[r²SCAN] a-Ga2O3, O atom (bonded to 3 Ga at 1.83 to 1.96 Å), no defects, quench #7 (remark: such values missed their lab check; a learned potential made the glass): quadrupole coupling C_Q of ¹⁷O = 6.11 MHz, field-gradient asymmetry η = 0.44
[r²SCAN] amorphous indium gallium zinc oxide with an atomic ratio of In:Ga:Zn = 3:2:1, O atom (bonded to 2 In and 1 Ga at 1.82 to 2.18 Å), no defects, quench #8 (remark: such values missed their lab check; a learned potential made the glass): quadrupole coupling C_Q of ¹⁷O = 5.22 MHz, field-gradient asymmetry η = 0.26